The (01-15) surface of Sb3Te2 in R-3m was studied in r2SCAN+rVV10, where its E_vac − E_F equals 4.63 eV.
Within r2SCAN meta-GGA, the (010) surface of GdHg₅ in Cmmm, no. 65 is found to have an E_vac − E_F of 3.81 eV.
The (001) surface of Gd₃Ni₂Ga₉ in Immm, no. 71 was studied in r2SCAN meta-GGA, where its E_vac − E_F equals 3.53 eV.
Within r2SCAN meta-GGA, the (100) surface of SrPd₂Tl₂ in Pnma, no. 62 is found to have an E_vac − E_F of 3.12 eV.
Within DFT (PBEsol), the (112̄2) surface of Zr₅Al₃N in P6₃/mcm, no. 193 is found to have an E_vac − E_F of 3.67 eV.
Within r2SCAN meta-GGA, the (101) surface of TiIr in P4/mmm is found to have an E_vac − E_F of 4.35 eV.
The (100) surface of potassium hexaboride (KB₆) in Pm3̄m, no. 221 was studied in r2SCAN meta-GGA, where its E_vac − E_F equals 1.74 eV.
Within r2SCAN meta-GGA, the (112̄0) surface of Zr₂Ni₃Si in P6₃/mmc, no. 194 (ISPIN = 1) is found to have an E_vac − E_F of 4.47 eV.